bare C54-TiSi2(001), reaction Hacac → acac* + H* (by O-H scission; Hacac = acetylacetone (enol)), 1.57 nm² cell by RPBE//r2SCAN+rVV10 (remark: not checked against measurements; other bonds change too; the slab has a lower form) => ΔEr for forming the adsorbed products from the non-interacting reactants, with the surface annealed -1.30 eV
the reaction Ta(HBr)NBr* → TaNBr* + HBr* on N-terminated ε-TaN(10-11) by optB88-vdW//rev-vdW-DF2 (remark: this method puts whole depositions too far uphill) => ΔEr (each adsorbed species calculated separately) -0.32 eV
amorphous Al2O3 surface with an OH density of 7.2 nm⁻², reaction O-H* + WF6 → O-WF5* + HF at a full inhibitor layer of aniline (bound by aniline + OH* → C6H6N* + H2O; 4.5 per nm²), less one molecule per cell,, 1.11 nm² supercell by optB88-vdW//r2SCAN+rVV10 (remark: not checked against measurements; one patch of a glass that a learned potential made; other bonds change too; the slab has a lower form) => overall reaction energy, separated reactants to separated products 0.11 eV
the reaction Al(CH2CHCH2)(C2H5)* → Al(C2H5)* + CH2CHCH2* on Al/Co-terminated CoAl(110) by RPBE//rev-vdW-DF2 (remark: this method puts whole depositions too far uphill) => ΔEr (each adsorbed species calculated separately) -0.33 eV
a-SiO2 with a Si-CH3 coverage of 4.1 nm⁻², reaction MoOCl4 → MoOCl4* (with its Mo=O added across a bond of the surface's Si, which opens), 1.45 nm² supercell by r2SCAN+rVV10 (remark: not checked against measurements; may include the release of crowding strain; one patch of a glass that a learned potential made; the slab may have a lower form) => E(adsorbed products) − E(separated reactants) 0.18 eV
surface step N2H4* + Cl* → NH2NH* + HCl* on an Ru(0001) slab carrying 6.9 preadsorbed Cl atoms per nm², surface cell area 1.02 nm² by optB88-vdW//rev-vdW-DF2 (remark: not checked against measurements; an adsorbed state may be short-lived) => ΔEr (each adsorbed species calculated separately) 1.03 eV
the reaction Mo(NH)Br3* → Mo(NH)Br2* + Br* on Mo/N-terminated β-Mo2N(001) by optB88-vdW//rev-vdW-DF2 (remark: this method puts whole depositions too far uphill; the program warned about an electronic state) => ΔEr (each adsorbed species calculated separately) -0.02 eV
a-Si3N4 (4.3 F nm⁻², 4.3 NH nm⁻²), etch step (*N)2SiF2 + COF2(g) → (*N)SiF3 + *N(COF) (COF2 breaking the Si-N back bond; once the site has reacted with 1 HF), reacting Si: initial d(Si-F) = 1.58, 1.58 Å, d(Si-N) = 1.72, 1.74 Å, 1.72 Å bond broken, 1.16 nm² supercell by RPBE//r2SCAN+rVV10 (remark: not checked against measurements; its edge-sharing tetrahedra may be unusually reactive; one patch of a glass that a learned potential made; one site of one small amorphous model; the surface is metastable, as it has a lower form) => product energy relative to the separated reactants -0.45 eV
reaction Cu(dmap)2* + H* → Cu(dmap)* + Hdmap* on Cu(111), Hdmap: 1-dimethylamino-2-propanol, dmap: 1-dimethylamino-2-propoxide by rev-vdW-DF2 (remark: this method puts whole depositions too far uphill) => ΔEr (each adsorbed species calculated separately) -0.18 eV
a-SiBCN containing 8 at.% H (Si28B24N54C8H10 cell), reaction Si-C + HF → Si-F + H-C of one molecule with one Si-C bond, 3-bond average, typical sites by rev-vdW-DF2 on r2SCAN+rVV10 geometries (remark: the same calculation in r2SCAN+rVV10 missed its lab check on reaction energies; the glass is a bond-switching model; this glass's gap and easiest reactions may be those of defects; many such bonds gave no path) => reaction energy relative to the gas-phase molecule and the pristine glass (negative = exothermic) -0.08 eV
dissociation of adsorbed SiH2I2 into SiHI2* and H* on Si-terminated NbSi2(10-12) by RPBE//rev-vdW-DF2 (remark: not checked against measurements; an adsorbate has partly split) => ΔEr (each adsorbed species calculated separately) -0.23 eV
hydrogenated amorphous silicon nitride (SiN:H) with 20% H (modelled as Si44N62H26), reaction Si-H + HF → Si-F + H2 of one molecule with one Si-H bond, at one 1.48 Å bond picked for a low transition state, with the attacked Si bonded to H at 1.48, N at 1.71, N at 1.76 and N at 1.79 Å, and the leaving H to 1 Si by r2SCAN on r2SCAN+rVV10 geometries (remark: the same calculation in r2SCAN+rVV10 missed its lab check on reaction energies; the glass is a bond-switching model) => final-state energy relative to the free reactant molecule and pristine glass (by-product in the gas phase, negative if exoergic) -1.49 eV
AlN(10-10) with every surface Al capped by one NH2 and every surface N by one H, reaction N-AlMe(OiPr)* + N → N-Al(OiPr)(CH2)* + NH (hydrogen abstraction by a radical; following N-H* + AlMe2(OiPr) → N-AlMe(OiPr)* + CH4; the grafted Al is bonded to one N and one NH2 of the surface), 0.93 nm² supercell by rev-vdW-DF2//r2SCAN+rVV10 (remark: not checked against measurements) => overall reaction energy ΔE (isolated reactants → isolated products) 0.67 eV, ΔE (separated reactants → adsorbed products, before desorption) 0.46 eV, desorption energy of the gas-phase product 0.21 eV
amorphous La2Si2O7, reaction La-O + HF → La-F + H-O of one molecule with one La-O bond, at one 2.46 Å bond picked as typical, with the attacked La bonded to 6 O, and the leaving O to 1 Si and 2 La at angles of 120° and 132° to the bond by rev-vdW-DF2 on r2SCAN+rVV10 geometries (remark: the same calculation in r2SCAN+rVV10 missed its lab check on reaction energies; a learned potential made the glass; other bonds change too; the search is unsure in glasses with a metal; the molecule falls apart with no barrier) => reaction energy relative to the gas-phase molecule and the pristine glass (negative = exothermic) -0.37 eV
H atom transfer from adsorbed SiH2F2 to the Si-terminated (112) surface of tetragonal MoSi2, leaving SiHF2* by rev-vdW-DF2 (remark: not checked against measurements) => ΔEr (each adsorbed species calculated separately) -1.02 eV
TiI4* + AlCl2* → AlCl2I* + TiI3* on Al3Ti(110) (Al termination) by r2SCAN+rVV10//rev-vdW-DF2 (remark: this method puts whole depositions too far uphill; may include the slab's own magnetism) => ΔEr (each adsorbed species calculated separately) -0.12 eV